First-principles data

tetragonal ThBC in P4122 was studied in r2SCAN, where its colour CIELAB (L*) equals 68, its colour CIELAB (a*) equals 3, its colour CIELAB (b*) equals 8 and its colour CIELAB (C*) equals 8. orthorhombic Ca2Pt2Ge in Fdd2 was studied in r2SCAN, where its colour CIELAB (L*) equals 78, its colour CIELAB (a*) equals -1, its colour CIELAB (b*) equals 6 and its colour CIELAB (C*) equals 6. monoclinic Ba3Ag4In2 in C2/m was studied in r2SCAN, where its colour CIELAB (L*) equals 80, its colour CIELAB (a*) equals 2, its colour CIELAB (b*) equals 8 and its colour CIELAB (C*) equals 8. Within r2SCAN, tetragonal CrRhPt2 in I4/mmm is found to have a colour CIELAB (L*) of 85, a colour CIELAB (a*) of 1, a colour CIELAB (b*) of 3 and a colour CIELAB (C*) of 3. tetragonal HfZr2Ti in I-4m2 was studied in r2SCAN, where its colour CIELAB (L*) equals 79, its colour CIELAB (a*) equals 2, its colour CIELAB (b*) equals 2 and its colour CIELAB (C*) equals 3. tetragonal YPd9Al2 in P4/mmm was studied in r2SCAN, where its colour CIELAB (L*) equals 80, its colour CIELAB (a*) equals -1, its colour CIELAB (b*) equals -2 and its colour CIELAB (C*) equals 3. Within r2SCAN, La2Ni5Si3 in Ibam is found to have a colour CIELAB (L*) of 77, a colour CIELAB (a*) of 1, a colour CIELAB (b*) of 7 and a colour CIELAB (C*) of 8. Pd6PtCu5 in P2/m was studied in r2SCAN, where its colour CIELAB (L*) equals 84, its colour CIELAB (a*) equals 1, its colour CIELAB (b*) equals 6 and its colour CIELAB (C*) equals 6. tetragonal CrFe2 in I4/mmm was studied in r2SCAN, where its colour CIELAB (L*) equals 78, its colour CIELAB (a*) equals 0.00, its colour CIELAB (b*) equals -1 and its colour CIELAB (C*) equals 1. orthorhombic ScAuGe in Pnma was studied in r2SCAN, where its colour CIELAB (L*) equals 79, its colour CIELAB (a*) equals 1, its colour CIELAB (b*) equals 2 and its colour CIELAB (C*) equals 2. hexagonal Sc2RhAs2 in P63/mmc was studied in r2SCAN, where its colour CIELAB (L*) equals 72, its colour CIELAB (a*) equals 1, its colour CIELAB (b*) equals -5 and its colour CIELAB (C*) equals 5. Within r2SCAN, trigonal LaMgPd2Zn2 in P-3m1 is found to have a colour CIELAB (L*) of 81, a colour CIELAB (a*) of 3, a colour CIELAB (b*) of 14 and a colour CIELAB (C*) of 15. monoclinic Ti2Pd3Au2 in C2/m was studied in r2SCAN, where its colour CIELAB (L*) equals 78, its colour CIELAB (a*) equals 0.00, its colour CIELAB (b*) equals 1 and its colour CIELAB (C*) equals 1. Within r2SCAN+rVV10, cubic Ca4Sb3 in I-43d is found to have a colour CIELAB (L*) of 64, a colour CIELAB (a*) of -5, a colour CIELAB (b*) of -9 and a colour CIELAB (C*) of 10. Within r2SCAN, cubic Mg2ZrPd in F-43m is found to have a colour CIELAB (L*) of 81, a colour CIELAB (a*) of -3, a colour CIELAB (b*) of 9 and a colour CIELAB (C*) of 9. tetragonal Fe3Co4Ge in P4/mmm was studied in r2SCAN, where its colour CIELAB (L*) equals 80, its colour CIELAB (a*) equals 1, its colour CIELAB (b*) equals 3 and its colour CIELAB (C*) equals 3. Within r2SCAN, trigonal BiPtAlO6 in P-31c is found to have a colour CIELAB (L*) of 48, a colour CIELAB (a*) of 2, a colour CIELAB (b*) of 0.00 and a colour CIELAB (C*) of 2. Within r2SCAN, orthorhombic Mg6In5Sn in Immm is found to have a colour CIELAB (L*) of 92, a colour CIELAB (a*) of -2, a colour CIELAB (b*) of 0.00 and a colour CIELAB (C*) of 2. Within r2SCAN+rVV10, rhombohedral TiPtBi in R-3m is found to have a colour CIELAB (L*) of 77, a colour CIELAB (a*) of 0.00, a colour CIELAB (b*) of 1 and a colour CIELAB (C*) of 1. hexagonal Hf3Ir2PdAl3 in P-62m was studied in r2SCAN, where its colour CIELAB (L*) equals 77, its colour CIELAB (a*) equals 3, its colour CIELAB (b*) equals -1 and its colour CIELAB (C*) equals 3. tetragonal RhIr5 in P4/mmm was studied in r2SCAN, where its colour CIELAB (L*) equals 90, its colour CIELAB (a*) equals 0.00, its colour CIELAB (b*) equals -1 and its colour CIELAB (C*) equals 1. Within r2SCAN, tetragonal CaAg2As2 in I4/mmm is found to have a colour CIELAB (L*) of 69, a colour CIELAB (a*) of 2, a colour CIELAB (b*) of -4 and a colour CIELAB (C*) of 4. orthorhombic NbSi in P212121 was studied in r2SCAN, where its colour CIELAB (L*) equals 77, its colour CIELAB (a*) equals 1, its colour CIELAB (b*) equals 3 and its colour CIELAB (C*) equals 3. La8MgAg2 in C2/m was studied in r2SCAN, where its colour CIELAB (L*) equals 86, its colour CIELAB (a*) equals -1, its colour CIELAB (b*) equals 5 and its colour CIELAB (C*) equals 5.